Simulation summary

Q: What does r2SCAN (VASP, four layers) give for oxygen on Pd(111)?
A: The E_ads(O) at 1/4 ML is -1.59 eV and the work function shift at 1/4 ML coverage is 0.50 eV.